Computed values

| formula | case | theory | remark | result |
|---|---|---|---|---|
| reaction SiC(CH3)(CHC(CH3)(O))(O)* → acac* + Si* on Rh(100) | acac: acetylacetonate | r2SCAN+rVV10//rev-vdW-DF2 | the same calculation in rev-vdW-DF2 missed its lab check | forward barrier Ea,fwd, referenced to the adsorbed reactant 0.12 eV |
| conversion of surface-bound CH3OH to surface-bound CH2OH and one H adatom on Ir(111) with acac preadsorbed at an areal density of 1.9 nm⁻² | 1.61 nm² cell, acac: acetylacetonate | optB88-vdW//rev-vdW-DF2 | the same calculation in rev-vdW-DF2 missed its lab check on clean surfaces' barriers | forward barrier Ea,fwd, referenced to the adsorbed reactant 0.74 eV; reverse barrier height, Eb,rev, from products at infinite separation on the surface 0.82 eV |
| the reaction SiI2OC(CH3)(CHC(CH3)(O))* → SiIOC(CH3)(CHC(CH3)(O))* + I* on Ni/Si-terminated NiSi(010) (axes b < a < c) | - | optB88-vdW//rev-vdW-DF2 | the same calculation in rev-vdW-DF2 missed its lab check; the barrier may be too low, as DFT didn't follow the whole path | forward barrier Ea,fwd, referenced to the adsorbed reactant 0.18 eV |
| NH3* → NH2* + H* on Mo(321) already carrying 3.6 × 10¹⁴ N(CH3)2/cm² | 1.11 nm² cell | optB88-vdW//rev-vdW-DF2 | the same calculation in rev-vdW-DF2 missed its lab check on clean surfaces' barriers | forward barrier Ea,fwd, referenced to the adsorbed reactant 0.68 eV; reverse barrier height, Eb,rev, from products at infinite separation on the surface 1.99 eV; ΔEa,app (covered − clean), with gas-phase reference states 0.47 eV |
| HCOOH* dissociation to HCOO* and H* on the PhEt-covered Ru(10-15) surface (1.8 PhEt/nm²) | 1.69 nm² cell, PhEt: ethylbenzene | RPBE//rev-vdW-DF2 | an adsorbed state may be short-lived | forward barrier Ea,fwd, referenced to the adsorbed reactant 0.53 eV |
| elementary step CH4* + * → CH3* + H* on Ni2Al3(10-11) with Al termination | - | optB88-vdW//rev-vdW-DF2 | the same calculation in rev-vdW-DF2 missed its lab check | forward barrier Ea,fwd, referenced to the adsorbed reactant 1.13 eV; apparent activation barrier, referenced to the gas-phase reactant 0.97 eV |
| bond-breaking step that turns adsorbed CHNH into adsorbed CNH plus hydrogen adatom on Al/Ru-terminated RuAl(110) | - | rev-vdW-DF2 | this method missed its lab check | forward barrier Ea,fwd, referenced to the adsorbed reactant 0.77 eV |
| SiCl(CH3)3(ads) → SiCl(CH3)2(ads) + CH3(ads) on Ni(111) | - | r2SCAN+rVV10//rev-vdW-DF2 | the same calculation in rev-vdW-DF2 missed its lab check; a lower path, on which other bonds change too, may exist | forward barrier Ea,fwd, referenced to the adsorbed reactant 1.46 eV; apparent activation barrier, referenced to the gas-phase reactant 0.77 eV |
| H elimination from adsorbed Si3H8 to adsorbed SiH3SiHSiH3 on Si-terminated CoSi2(111) carrying 4.0 Cp/nm² | 1.49 nm² cell | r2SCAN+rVV10//rev-vdW-DF2 | the same calculation in rev-vdW-DF2 missed its lab check on clean surfaces' barriers; the layer has a lower arrangement that the search missed; the barrier may be too high, as the path starts above the reactants' lowest state | forward barrier Ea,fwd, referenced to the adsorbed reactant 1.71 eV; apparent activation barrier, referenced to the gas-phase reactant 1.02 eV |
| the reaction SiF(CH3)2* → SiFCH3* + CH3* on Pt(111) | - | optB88-vdW//rev-vdW-DF2 | the same calculation in rev-vdW-DF2 missed its lab check | forward barrier Ea,fwd, referenced to the adsorbed reactant 0.53 eV |
| reaction dmap* → CH3N(CH3)CH2C(CH3)O* + H* on Al/Cu-terminated θ-CuAl2(101) | dmap: 1-dimethylamino-2-propoxide | optB88-vdW//rev-vdW-DF2 | the same calculation in rev-vdW-DF2 missed its lab check; the barrier may be too low, as DFT didn't follow the whole path | forward barrier Ea,fwd, referenced to the adsorbed reactant 1.72 eV |
| COOH* fragmentation step giving CO* + OH* on a HfN(100) slab with an Hf/N mixed termination | - | rev-vdW-DF2 | this method missed its lab check | forward barrier Ea,fwd, referenced to the adsorbed reactant 0.42 eV |